Task: estimate the r2SCAN result for grain boundary diffusion of C in bcc W along the Σ3(112)[1-10] symmetric tilt boundary (remark: this method missed its lab check).
Answer: segregation energy relative to the most stable site in bulk W (negative = favourable) -1.70 eV